Relaxed structures from a DFT study of these cases:
- an S vacancy with added H near the interface of amorphous SiO2 on monolayer MoS2
- an S vacancy near the interface of amorphous SiO2 on monolayer MoS2

They can include metastable forms and reference structures, such as a clean host or a free molecule. Learned potentials proposed many of the starting structures, and made any amorphous part.

A periodic cell (H9Mo16O86S31Si41, charge -1, net moment 2 μB), relaxed in r2SCAN+rVV10:
183
Lattice="12.6898 0 0 0 10.9897 0 0 0 22.2049" pbc="T T T"
S 2.335 2.809 1.338
S 0.74 0.038 1.43
S 3.924 0.041 1.415
S 5.538 2.81 1.416
S 11.838 2.813 1.425
S 0.737 5.568 1.425
S 3.936 5.555 1.414
S 7.099 0.061 1.472
S 10.272 0.056 1.482
S 8.691 2.806 1.473
S 7.112 5.557 1.468
S 10.275 5.561 1.483
S 2.342 8.288 1.489
S 5.517 8.303 1.467
S 8.693 8.317 1.487
S 11.847 8.3 1.489
Mo 0.775 1.899 2.922
Mo 3.91 1.906 2.911
Mo 2.337 4.614 2.925
Mo 7.089 1.897 3.017
Mo 10.284 1.897 3.023
Mo 5.503 4.628 2.99
Mo 8.691 4.636 3.03
Mo 11.872 4.635 3.003
Mo 0.753 7.368 3.026
Mo 3.927 7.362 3.009
Mo 7.105 7.388 3.025
Mo 10.271 7.388 3.044
Mo 2.338 10.149 3
Mo 5.495 10.147 3.012
Mo 8.678 10.137 3.038
Mo 11.869 10.138 3.034
H 2.34 2.804 3.852
S 3.885 0.14 4.532
S 5.439 2.805 4.54
S 11.939 2.811 4.533
S 3.889 5.486 4.538
S 0.793 0.126 4.553
S 7.074 0.071 4.58
S 10.271 0.063 4.574
S 8.686 2.804 4.585
S 0.793 5.49 4.557
S 7.082 5.543 4.567
S 10.288 5.54 4.579
S 2.347 8.304 4.563
S 5.498 8.296 4.557
S 8.676 8.302 4.596
S 11.873 8.297 4.598
H 4.917 9.052 6.593
H 11.611 6.524 6.998
O 11.425 1.251 7.13
H 10.588 0.778 7.151
O 4.647 9.672 7.285
O 10.996 3.896 7.682
H 10.287 8.338 7.704
O 11.056 6.572 7.786
O 9.729 9.131 7.761
Si 11.779 2.524 8.038
O 0.713 2.739 7.954
O 7.229 9.829 8.025
Si 5.681 10.074 8.443
Si 10.856 5.199 8.643
Si 8.457 9.051 8.743
O 5.377 0.623 8.841
O 3.16 2.099 8.921
O 8.073 7.527 9.123
Si 1.603 2.297 9.244
O 9.367 5.249 9.276
O 5.545 3.132 9.489
O 6.647 5.401 9.521
Si 4.62 1.821 9.582
O 11.433 2.202 9.616
O 0.966 0.876 9.777
O 12.007 5.067 9.778
Si 8.079 6.085 9.812
O 5.476 9.164 9.767
O 8.753 9.79 10.155
Si 5.568 4.51 10.322
O 4.09 5.147 10.299
Si 12.172 1.02 10.446
O 1.351 3.417 10.413
O 11.222 10.703 10.428
O 1.655 6.012 10.465
Si 0.595 4.817 10.725
O 3.625 7.652 10.807
Si 4.538 8.931 11.037
O 9.144 1.204 11.146
Si 3.13 6.166 11.091
Si 9.725 10.668 11.06
O 4.45 1.591 11.181
O 3.528 10.175 11.269
O 8.152 6.059 11.435
O 5.896 4.357 11.914
O 12.459 1.423 11.997
O 10.595 5.97 12.013
Si 3.782 0.508 12.169
O 9.186 3.642 12.192
O 0.196 4.94 12.314
O 5.508 8.762 12.333
O 7.015 2.124 12.423
Si 8.64 2.125 12.382
Si 9.185 5.266 12.379
O 0.796 10.036 12.526
O 9.764 10.071 12.575
O 2.387 1.121 12.697
O 3.104 5.895 12.702
O 12.591 7.569 12.762
Si 0.86 0.634 12.893
Si 11.923 6.105 12.921
Si 6.093 3.275 13.093
O 4.785 0.055 13.366
Si 0.738 8.738 13.485
Si 5.819 9.801 13.541
O 7.332 10.338 13.522
O 9.102 1.325 13.736
O 4.695 2.763 13.747
O 2.253 8.189 13.739
Si 8.885 10.693 13.802
O 8.911 5.565 13.934
Si 2.801 6.694 14.077
O 0.448 0.847 14.432
O 6.928 3.864 14.363
O 11.446 5.989 14.469
O 4.187 6.782 14.926
O 5.601 9.037 14.936
O 0.08 9.25 14.892
O 1.635 5.993 14.985
Si 9.94 6.026 15.087
O 9.369 10.076 15.195
Si 4.104 2.831 15.264
O 2.858 3.826 15.28
O 9.348 7.46 15.542
Si 0.302 10.707 15.584
O 3.612 1.381 15.77
Si 4.868 7.924 15.846
Si 6.815 3.643 15.967
Si 1.85 4.8 16.07
O 5.242 3.408 16.268
O 9.974 4.981 16.316
Si 9.259 8.89 16.284
O 7.638 2.317 16.441
O 1.675 10.677 16.427
O 11.799 0.202 16.514
O 0.549 3.927 16.532
O 3.712 8.669 16.699
O 7.424 4.887 16.813
O 5.968 7.357 16.909
Si 2.704 0.805 16.979
O 7.87 9.119 17.111
O 10.535 8.92 17.25
O 2.496 5.408 17.433
Si 8.901 4.888 17.528
O 9.642 1.079 17.616
O 1.898 1.994 17.707
Si 11.2 0.802 17.883
Si 8.407 2.075 17.863
Si 0.645 3.013 17.9
O 3.655 0.03 18.024
Si 6.698 8.371 17.972
Si 3.875 9.418 18.133
O 11.998 2.174 18.231
O 9.023 3.504 18.349
O 9.208 6.14 18.469
O 5.46 9.276 18.552
O 0.003 8.463 18.654
Si 11.184 9.056 18.724
H 6.727 0.893 18.815
O 7.409 1.541 19.008
Si 2.133 5.218 19.02
O 11.31 10.655 19.042
O 1.01 4.029 19.105
O 2.74 8.793 19.091
O 7.442 7.784 19.278
O 1.497 6.561 19.634
Si 1.312 8.165 19.586
Si 8.919 7.198 19.662
O 10.142 8.278 19.703
O 3.509 4.823 19.764
H 3.546 4.838 20.725
O 0.903 8.809 20.997
O 8.883 6.506 21.103
H 8.075 6.131 21.47
H 1.504 8.729 21.753

A periodic cell (H9Mo16O86S31Si41, charge -3), relaxed in r2SCAN+rVV10:
183
Lattice="12.6898 0 0 0 10.9897 0 0 0 22.2049" pbc="T T T"
S 0.631 0.086 1.438
S 2.232 2.883 1.354
S 5.463 2.905 1.433
S 3.822 5.603 1.44
S 0.604 5.669 1.427
S 3.797 0.145 1.457
S 6.983 0.155 1.503
S 10.162 0.157 1.51
S 8.589 2.907 1.502
S 11.758 2.905 1.463
S 6.997 5.657 1.486
S 10.149 5.667 1.51
S 2.225 8.356 1.496
S 5.395 8.388 1.488
S 8.572 8.415 1.51
S 11.73 8.39 1.51
Mo 0.706 1.909 2.932
Mo 3.842 2.058 2.931
Mo 2.146 4.694 2.927
Mo 6.989 1.994 3.048
Mo 10.186 2.003 3.041
Mo 5.429 4.699 3.014
Mo 11.769 4.755 3.021
Mo 0.635 7.444 3.044
Mo 3.805 7.425 3.017
Mo 2.199 10.2 3.018
Mo 5.372 10.235 3.031
Mo 8.563 4.744 3.059
Mo 6.988 7.48 3.052
Mo 10.151 7.493 3.069
Mo 8.564 10.235 3.066
Mo 11.762 10.22 3.052
H 2.233 2.877 3.833
S 3.759 0.248 4.539
S 11.877 2.885 4.548
S 3.75 5.534 4.532
S 0.693 0.188 4.597
S 6.951 0.16 4.6
S 10.177 0.171 4.587
S 5.344 2.905 4.593
S 8.591 2.909 4.612
S 0.672 5.573 4.601
S 6.966 5.646 4.604
S 10.181 5.642 4.598
S 2.237 8.363 4.576
S 5.361 8.381 4.573
S 8.557 8.401 4.621
S 11.761 8.385 4.622
H 10.921 0.95 6.471
H 4.861 9.033 6.568
H 10.972 6.36 6.669
O 11.08 1.168 7.406
O 4.652 9.31 7.48
O 11 6.537 7.631
H 10.282 8.214 7.646
O 10.952 3.883 7.69
O 9.76 9.027 7.758
O 0.649 2.668 7.871
Si 11.703 2.494 8.018
O 7.259 9.829 8.027
Si 5.706 10.023 8.437
Si 10.837 5.228 8.571
O 5.323 0.599 8.656
Si 8.485 9.024 8.714
O 3.152 2.138 8.835
Si 1.588 2.32 9.145
O 8.019 7.526 9.15
O 9.375 5.259 9.294
Si 4.602 1.768 9.467
O 5.573 3.053 9.479
O 6.643 5.355 9.514
O 11.489 2.266 9.655
O 12.03 5.215 9.684
O 1.012 0.913 9.785
Si 8.065 6.071 9.798
O 5.597 9.339 9.912
O 8.822 9.764 10.127
O 1.356 3.494 10.272
Si 5.579 4.435 10.297
O 4.077 5.018 10.306
Si 12.215 1.063 10.445
O 1.709 6.077 10.432
O 11.285 10.73 10.445
Si 0.614 4.892 10.607
O 3.847 7.547 10.729
Si 9.773 10.66 11.023
O 9.173 1.19 11.126
O 4.424 1.444 11.056
Si 3.192 6.131 11.055
Si 4.62 8.889 11.08
O 8.128 6.037 11.43
O 3.494 10.021 11.37
O 5.925 4.304 11.893
O 12.514 1.449 12.006
O 10.588 5.963 11.972
Si 3.796 0.43 12.129
O 9.192 3.627 12.189
O 0.215 4.967 12.208
O 7.041 2.076 12.409
Si 8.668 2.101 12.36
Si 9.183 5.256 12.352
O 5.542 8.696 12.412
O 0.802 10.033 12.521
O 9.797 10.06 12.548
O 2.434 1.081 12.703
O 3.135 5.901 12.676
O 12.581 7.577 12.728
Si 11.934 6.099 12.849
Si 0.894 0.628 12.888
Si 6.133 3.236 13.076
O 4.856 0.059 13.312
Si 0.741 8.727 13.465
Si 5.855 9.793 13.565
O 7.379 10.297 13.56
O 9.137 1.307 13.719
O 4.733 2.735 13.733
O 2.249 8.164 13.726
Si 8.937 10.672 13.787
O 8.933 5.57 13.911
Si 2.837 6.684 14.06
O 6.979 3.821 14.342
O 0.484 0.832 14.431
O 11.488 5.947 14.405
O 4.234 6.798 14.889
O 0.092 9.235 14.879
O 1.706 5.96 14.995
Si 9.992 6.011 15.045
O 5.582 9.096 14.988
O 9.454 10.066 15.177
Si 4.161 2.792 15.256
O 2.913 3.785 15.283
O 9.441 7.456 15.512
Si 0.348 10.685 15.577
O 3.68 1.34 15.764
Si 4.898 7.916 15.853
Si 6.878 3.611 15.95
Si 1.925 4.771 16.085
O 5.306 3.371 16.25
O 10.026 4.955 16.263
Si 9.327 8.88 16.27
O 7.712 2.298 16.434
O 1.743 10.63 16.381
O 11.872 0.186 16.535
O 0.617 3.906 16.546
O 3.73 8.587 16.745
O 7.483 4.868 16.779
O 6.029 7.337 16.876
Si 2.763 0.753 16.963
O 7.916 9.103 17.059
O 10.579 8.918 17.262
O 2.587 5.357 17.445
Si 8.965 4.887 17.49
O 9.706 1.064 17.616
O 1.944 1.938 17.679
Si 11.262 0.783 17.903
Si 8.481 2.075 17.864
Si 0.717 2.98 17.909
Si 6.766 8.342 17.95
O 3.703 10.966 18.01
O 12.058 2.158 18.239
Si 3.922 9.366 18.164
O 9.102 3.509 18.315
O 9.286 6.163 18.384
O 5.52 9.236 18.535
O 0.071 8.46 18.623
Si 11.247 9.034 18.736
H 6.966 0.783 18.98
O 7.482 1.59 19.022
Si 2.21 5.192 19.043
O 1.107 3.98 19.11
O 2.791 8.77 19.136
O 11.361 10.636 19.055
O 7.535 7.774 19.238
O 1.52 6.533 19.588
Si 1.348 8.139 19.608
Si 8.993 7.15 19.651
O 10.217 8.24 19.708
O 3.578 4.844 19.806
H 3.631 4.888 20.77
O 8.8 6.326 20.983
O 0.886 8.76 20.995
H 9.403 6.227 21.744
H 1.401 8.663 21.824

A periodic cell (H9Mo16O86S31Si41, charge -3), relaxed in r2SCAN+rVV10:
183
Lattice="12.6898 0 0 0 10.9897 0 0 0 22.2049" pbc="T T T"
S 2.113 2.825 1.393
S 0.509 0.021 1.476
S 3.675 0.083 1.494
S 6.864 0.09 1.538
S 10.044 0.092 1.546
S 5.343 2.842 1.465
S 8.472 2.839 1.532
S 11.643 2.842 1.5
S 3.695 5.539 1.479
S 0.484 5.609 1.466
S 6.877 5.597 1.512
S 10.031 5.605 1.537
S 2.105 8.292 1.537
S 5.272 8.326 1.522
S 11.613 8.328 1.547
S 8.453 8.355 1.544
Mo 0.593 1.842 2.968
Mo 3.725 1.999 2.967
Mo 2.018 4.631 2.969
Mo 5.311 4.635 3.045
Mo 6.871 1.931 3.08
Mo 10.068 1.938 3.074
Mo 8.444 4.681 3.083
Mo 11.644 4.699 3.055
Mo 0.515 7.382 3.084
Mo 3.685 7.363 3.055
Mo 6.868 7.418 3.083
Mo 10.029 7.426 3.103
Mo 2.077 10.137 3.056
Mo 5.252 10.173 3.066
Mo 8.446 10.172 3.102
Mo 11.641 10.157 3.092
H 2.123 2.809 3.872
S 0.573 0.125 4.637
S 6.831 0.099 4.634
S 10.056 0.11 4.628
S 3.64 0.187 4.575
S 5.229 2.845 4.627
S 8.472 2.849 4.641
S 11.761 2.826 4.576
S 0.54 5.516 4.647
S 3.632 5.468 4.566
S 6.849 5.582 4.631
S 10.048 5.574 4.631
S 2.119 8.301 4.616
S 5.244 8.318 4.608
S 8.436 8.336 4.655
S 11.638 8.317 4.659
H 10.945 0.999 6.476
H 4.832 9.024 6.601
H 11.456 6.49 6.773
O 11.096 1.204 7.413
O 4.649 9.313 7.515
H 10.278 8.22 7.604
O 11.008 3.927 7.688
O 11.109 6.599 7.675
O 9.761 9.035 7.725
O 0.683 2.69 7.878
Si 11.736 2.526 8.021
O 7.267 9.845 8.01
Si 5.721 10.04 8.441
O 5.346 0.618 8.649
Si 10.905 5.267 8.575
Si 8.497 9.046 8.694
O 3.183 2.155 8.832
Si 1.621 2.334 9.15
O 8.024 7.557 9.152
O 9.435 5.331 9.268
Si 4.631 1.787 9.465
O 5.607 3.068 9.478
O 6.702 5.355 9.507
O 11.519 2.29 9.656
O 12.075 5.205 9.711
O 1.038 0.927 9.783
Si 8.108 6.101 9.79
O 5.634 9.375 9.928
O 8.848 9.798 10.096
O 1.401 3.498 10.291
Si 5.626 4.451 10.292
O 4.129 5.047 10.299
Si 12.241 1.082 10.443
O 1.752 6.083 10.44
O 11.309 10.751 10.441
Si 0.661 4.896 10.63
O 3.879 7.572 10.724
Si 9.794 10.681 11.008
O 9.198 1.213 11.118
O 4.451 1.463 11.054
Si 3.238 6.15 11.053
Si 4.649 8.913 11.085
O 8.177 6.058 11.421
O 3.519 10.042 11.374
O 5.967 4.324 11.89
O 12.539 1.466 12.004
O 10.633 5.967 11.977
Si 3.821 0.452 12.129
O 9.221 3.644 12.187
O 0.264 4.98 12.231
O 7.071 2.093 12.414
Si 8.697 2.117 12.358
Si 9.222 5.272 12.351
O 5.563 8.715 12.423
O 0.83 10.05 12.519
O 9.806 10.071 12.53
O 2.459 1.102 12.702
O 3.185 5.921 12.675
O 12.615 7.592 12.731
Si 0.92 0.646 12.886
Si 11.973 6.112 12.86
Si 6.166 3.258 13.076
O 4.881 0.084 13.312
Si 0.775 8.744 13.463
Si 5.875 9.816 13.572
O 7.401 10.315 13.571
O 9.17 1.319 13.712
O 4.764 2.761 13.73
O 2.284 8.182 13.72
Si 8.963 10.684 13.779
O 8.967 5.588 13.909
Si 2.871 6.703 14.056
O 7.009 3.846 14.343
O 0.507 0.849 14.429
O 11.519 5.969 14.415
O 4.263 6.817 14.894
O 0.127 9.249 14.879
O 1.735 5.979 14.984
Si 10.02 6.029 15.049
O 5.593 9.126 14.997
O 9.491 10.077 15.164
Si 4.19 2.815 15.253
O 2.94 3.804 15.278
O 9.462 7.471 15.518
Si 0.379 10.7 15.575
O 3.713 1.362 15.763
Si 4.919 7.938 15.859
Si 6.905 3.634 15.951
Si 1.95 4.79 16.077
O 5.332 3.397 16.248
O 10.051 4.974 16.267
Si 9.351 8.901 16.267
O 7.736 2.317 16.431
O 1.777 10.651 16.375
O 11.904 0.196 16.537
O 0.642 3.925 16.537
O 7.51 4.888 16.784
O 3.749 8.598 16.757
O 6.056 7.361 16.876
Si 2.792 0.775 16.959
O 7.937 9.134 17.048
O 10.598 8.937 17.265
O 2.61 5.378 17.438
Si 8.992 4.903 17.496
O 9.733 1.081 17.603
O 1.97 1.959 17.673
Si 11.288 0.799 17.898
Si 8.507 2.088 17.858
Si 0.741 3 17.901
Si 6.793 8.371 17.945
O 3.73 10.988 18.01
O 12.083 2.176 18.231
Si 3.944 9.387 18.169
O 9.127 3.521 18.315
O 9.314 6.172 18.399
O 5.545 9.259 18.535
O 0.097 8.486 18.618
Si 11.271 9.054 18.737
H 6.981 0.797 18.959
O 7.51 1.594 19.015
Si 2.231 5.213 19.035
O 1.127 4.003 19.102
O 2.812 8.8 19.146
O 11.381 10.656 19.055
O 7.567 7.803 19.228
O 1.545 6.555 19.582
Si 1.369 8.161 19.61
Si 9.017 7.171 19.656
O 10.247 8.254 19.712
O 3.597 4.861 19.801
H 3.645 4.899 20.765
O 8.795 6.364 20.994
O 0.893 8.771 20.997
H 9.386 6.233 21.758
H 1.376 8.643 21.841

A periodic cell (H9Mo16O86S31Si41, charge -2, net moment 1 μB), relaxed in r2SCAN+rVV10:
183
Lattice="12.6898 0 0 0 10.9897 0 0 0 22.2049" pbc="T T T"
S 2.263 2.628 1.388
S 5.476 2.639 1.465
S 8.622 2.64 1.525
S 11.769 2.655 1.484
S 0.643 5.412 1.468
S 3.844 5.356 1.478
S 7.022 5.382 1.519
S 10.181 5.4 1.528
S 2.266 8.108 1.536
S 5.439 8.112 1.52
S 8.61 8.139 1.549
S 11.776 8.135 1.542
S 3.859 10.83 1.461
S 0.682 10.867 1.494
S 7.031 10.874 1.523
S 10.211 10.885 1.539
Mo 3.855 1.7 2.94
Mo 0.711 1.758 2.99
Mo 2.182 4.43 2.97
Mo 5.432 4.439 3.046
Mo 7.021 1.722 3.064
Mo 10.217 1.738 3.074
Mo 8.602 4.473 3.083
Mo 11.781 4.495 3.053
Mo 0.674 7.193 3.079
Mo 3.846 7.177 3.057
Mo 7.018 7.204 3.085
Mo 10.194 7.22 3.099
Mo 2.283 9.964 3.054
Mo 5.426 9.958 3.061
Mo 8.611 9.973 3.091
Mo 11.805 9.972 3.084
H 2.407 2.571 3.888
S 5.361 2.611 4.586
S 8.611 2.639 4.635
S 11.873 2.666 4.6
S 0.692 5.319 4.633
S 3.777 5.289 4.57
S 6.994 5.365 4.629
S 10.196 5.38 4.632
S 2.275 8.121 4.613
S 5.412 8.113 4.619
S 8.596 8.133 4.645
S 3.824 10.947 4.588
S 7.003 10.887 4.625
S 10.217 10.893 4.626
S 0.733 10.954 4.604
S 11.801 8.129 4.65
H 10.983 1.056 6.477
H 4.889 8.958 6.645
H 11.531 6.594 6.851
O 11.052 1.272 7.415
O 4.618 9.398 7.465
H 10.23 8.258 7.624
O 10.982 3.99 7.676
O 11.058 6.661 7.693
O 9.694 9.068 7.673
O 0.646 2.748 7.876
Si 11.701 2.59 8.04
O 7.22 9.886 7.983
Si 5.682 10.096 8.435
O 5.296 0.671 8.628
Si 10.87 5.319 8.589
Si 8.453 9.097 8.679
O 3.14 2.206 8.813
O 7.993 7.609 9.145
Si 1.584 2.388 9.154
O 9.396 5.383 9.261
O 5.564 3.129 9.444
Si 4.591 1.846 9.452
O 6.67 5.409 9.489
O 11.475 2.353 9.661
O 12.044 5.247 9.71
O 0.99 0.981 9.771
Si 8.071 6.154 9.793
O 5.596 9.424 9.912
O 8.813 9.864 10.063
O 1.367 3.549 10.293
Si 5.588 4.508 10.271
O 4.094 5.113 10.266
Si 12.198 1.138 10.443
O 1.715 6.135 10.43
O 11.265 10.81 10.422
Si 0.63 4.948 10.64
O 3.833 7.637 10.692
O 4.416 1.53 11.038
Si 3.206 6.212 11.033
Si 9.75 10.742 10.993
O 9.153 1.272 11.1
Si 4.604 8.973 11.073
O 3.482 10.112 11.343
O 8.143 6.11 11.421
O 5.926 4.379 11.864
O 12.495 1.527 11.998
O 10.599 6.015 11.978
Si 3.782 0.517 12.112
O 9.183 3.697 12.175
O 0.232 5.036 12.235
Si 8.655 2.173 12.346
O 7.03 2.151 12.4
Si 9.187 5.322 12.354
O 5.513 8.774 12.411
O 0.785 10.112 12.499
O 9.756 10.123 12.506
O 2.417 1.167 12.676
O 3.168 5.985 12.653
O 12.574 7.646 12.725
Si 0.882 0.706 12.873
Si 11.937 6.166 12.867
Si 6.123 3.318 13.057
O 4.839 0.148 13.292
Si 0.74 8.804 13.442
Si 5.827 9.876 13.561
O 7.356 10.367 13.555
O 9.128 1.37 13.696
O 4.718 2.824 13.704
O 2.256 8.251 13.679
Si 8.917 10.736 13.76
O 8.933 5.631 13.912
Si 2.838 6.773 14.027
O 6.96 3.914 14.324
O 0.476 0.91 14.416
O 11.479 6.02 14.421
O 1.683 6.051 14.935
O 4.213 6.884 14.89
O 0.104 9.305 14.864
O 5.533 9.197 14.986
Si 9.98 6.08 15.055
O 9.457 10.125 15.138
Si 4.132 2.893 15.22
O 2.86 3.855 15.217
O 9.418 7.521 15.519
Si 0.356 10.756 15.556
O 3.686 1.438 15.748
Si 6.833 3.727 15.932
Si 4.864 8.01 15.854
Si 1.89 4.856 16.019
O 5.252 3.521 16.216
Si 9.307 8.96 16.248
O 10.004 5.035 16.286
O 1.757 10.712 16.349
O 7.622 2.397 16.441
O 11.889 0.248 16.526
O 0.58 4.005 16.497
O 7.453 4.974 16.766
O 3.692 8.671 16.751
Si 2.755 0.85 16.934
O 6.006 7.445 16.869
O 7.899 9.2 17.029
O 10.564 9.002 17.239
O 2.567 5.441 17.376
O 9.705 1.185 17.49
Si 8.924 4.963 17.496
O 1.917 2.036 17.632
Si 8.454 2.129 17.821
Si 11.24 0.887 17.851
Si 0.69 3.078 17.856
Si 6.738 8.472 17.93
O 3.678 0.083 18.004
O 12.032 2.26 18.201
Si 3.894 9.472 18.155
O 9.016 3.577 18.319
O 9.248 6.208 18.436
O 5.48 9.326 18.535
O 0.037 8.6 18.655
Si 11.204 9.158 18.717
O 7.584 1.365 18.94
Si 2.187 5.288 18.967
O 11.292 10.762 19.031
O 1.087 4.079 19.06
O 2.759 8.897 19.145
O 7.508 7.895 19.217
H 6.881 1.801 19.424
O 1.509 6.631 19.523
Si 8.958 7.268 19.629
Si 1.329 8.236 19.593
O 3.558 4.936 19.738
O 10.171 8.365 19.689
H 3.591 4.988 20.7
O 8.849 6.45 20.992
O 0.895 8.777 21.032
H 8.833 6.916 21.841
H 1.448 8.627 21.818

A periodic cell (H9Mo16O86S31Si41, charge -2, net moment 1 μB), relaxed in r2SCAN+rVV10:
183
Lattice="12.6898 0 0 0 10.9897 0 0 0 22.2049" pbc="T T T"
S 2.251 2.634 1.414
S 5.464 2.646 1.492
S 8.609 2.646 1.55
S 11.755 2.66 1.507
S 0.633 5.416 1.493
S 3.832 5.36 1.504
S 7.011 5.387 1.543
S 5.426 8.119 1.544
S 3.847 10.839 1.487
S 0.67 10.873 1.518
S 7.019 10.881 1.547
S 10.169 5.405 1.551
S 2.254 8.114 1.559
S 8.598 8.145 1.573
S 11.764 8.141 1.565
S 10.198 10.891 1.563
Mo 3.845 1.709 2.966
Mo 0.696 1.766 3.013
Mo 2.17 4.434 2.998
Mo 7.009 1.728 3.09
Mo 10.204 1.744 3.099
Mo 5.422 4.445 3.073
Mo 8.591 4.479 3.107
Mo 11.769 4.5 3.078
Mo 0.663 7.199 3.102
Mo 3.833 7.183 3.081
Mo 7.006 7.21 3.109
Mo 10.183 7.226 3.122
Mo 2.271 9.971 3.078
Mo 5.414 9.965 3.085
Mo 8.598 9.979 3.115
Mo 11.793 9.977 3.107
H 2.397 2.575 3.914
S 5.35 2.619 4.613
S 11.861 2.672 4.625
S 3.765 5.296 4.595
S 2.263 8.127 4.637
S 5.4 8.119 4.642
S 6.991 10.893 4.65
S 0.719 10.961 4.627
S 3.812 10.954 4.612
S 8.6 2.645 4.66
S 0.679 5.325 4.658
S 6.984 5.372 4.654
S 10.185 5.386 4.656
S 8.584 8.138 4.668
S 11.789 8.134 4.673
S 10.205 10.898 4.65
H 10.967 1.049 6.504
H 4.876 8.953 6.661
H 11.516 6.59 6.858
O 11.042 1.271 7.441
O 4.612 9.385 7.487
H 10.226 8.256 7.633
O 10.973 3.99 7.693
O 11.051 6.661 7.704
O 9.69 9.067 7.683
O 0.637 2.748 7.891
O 7.216 9.886 7.991
Si 11.693 2.59 8.057
Si 5.678 10.097 8.444
O 5.29 0.673 8.626
Si 10.862 5.32 8.602
Si 8.449 9.097 8.688
O 3.133 2.208 8.824
Si 1.578 2.393 9.168
O 7.986 7.612 9.16
O 9.389 5.385 9.275
O 5.557 3.13 9.446
Si 4.587 1.846 9.455
O 6.662 5.413 9.498
O 11.472 2.36 9.681
O 12.036 5.253 9.724
O 0.987 0.988 9.791
Si 8.063 6.156 9.806
O 5.597 9.438 9.927
O 8.811 9.867 10.07
O 1.363 3.557 10.305
Si 5.577 4.509 10.273
O 4.082 5.112 10.269
O 1.707 6.144 10.441
O 11.263 10.816 10.436
Si 12.195 1.144 10.462
Si 0.623 4.955 10.652
O 3.836 7.637 10.691
O 4.42 1.523 11.041
Si 3.201 6.216 11.037
Si 9.746 10.745 11
O 9.146 1.274 11.108
Si 4.602 8.973 11.08
O 8.133 6.11 11.434
O 3.476 10.107 11.355
O 5.911 4.377 11.867
O 12.491 1.53 12.018
O 10.591 6.021 11.993
Si 3.781 0.515 12.117
O 9.178 3.699 12.184
O 0.225 5.043 12.247
O 7.024 2.154 12.411
Si 8.649 2.175 12.354
Si 9.18 5.324 12.366
O 5.508 8.77 12.42
O 0.781 10.116 12.514
O 9.753 10.124 12.513
O 2.418 1.171 12.677
O 3.167 5.994 12.658
O 12.565 7.652 12.743
Si 0.884 0.71 12.887
Si 11.929 6.171 12.882
Si 6.11 3.319 13.061
O 4.836 0.145 13.3
Si 0.733 8.809 13.458
Si 5.826 9.875 13.566
O 7.354 10.368 13.56
O 9.124 1.372 13.703
O 4.707 2.816 13.706
O 2.25 8.256 13.694
Si 8.915 10.738 13.766
O 8.926 5.627 13.926
Si 2.831 6.776 14.034
O 6.939 3.927 14.326
O 0.497 0.914 14.435
O 11.471 6.022 14.436
O 1.675 6.053 14.937
O 4.206 6.887 14.9
O 0.098 9.313 14.879
O 5.539 9.196 14.994
Si 9.971 6.079 15.069
O 9.454 10.128 15.144
Si 4.121 2.884 15.223
O 2.866 3.867 15.227
O 9.406 7.521 15.528
Si 0.34 10.765 15.575
O 3.644 1.433 15.742
Si 6.827 3.711 15.932
Si 4.862 8.012 15.858
Si 1.882 4.859 16.024
O 5.252 3.479 16.225
O 9.995 5.039 16.303
Si 9.313 8.962 16.253
O 7.642 2.379 16.402
O 1.72 10.716 16.405
O 11.849 0.268 16.512
O 0.573 4.001 16.495
O 7.443 4.952 16.778
O 3.696 8.682 16.757
O 6.002 7.446 16.879
Si 2.734 0.861 16.952
O 7.904 9.209 17.041
O 10.574 8.996 17.238
O 2.548 5.452 17.382
O 9.671 1.157 17.547
Si 8.914 4.947 17.512
O 1.91 2.05 17.657
Si 8.42 2.127 17.818
Si 11.223 0.886 17.86
Si 0.672 3.086 17.863
Si 6.743 8.468 17.931
O 3.688 0.101 18.004
O 12.015 2.262 18.199
Si 3.899 9.489 18.156
O 9.023 3.554 18.317
O 9.227 6.189 18.46
O 5.501 9.366 18.519
O 0.048 8.588 18.661
Si 11.215 9.148 18.718
H 6.741 0.923 18.758
O 7.436 1.554 18.954
Si 2.179 5.287 18.974
O 11.311 10.752 19.029
O 1.055 4.099 19.061
O 7.506 7.901 19.225
O 2.772 8.911 19.151
O 1.535 6.639 19.548
Si 8.954 7.264 19.642
Si 1.343 8.242 19.604
O 3.55 4.903 19.724
O 10.173 8.358 19.682
H 3.598 4.915 20.686
O 8.844 6.472 21.018
O 0.907 8.795 21.038
H 1.447 8.641 21.831
H 8.825 6.949 21.861
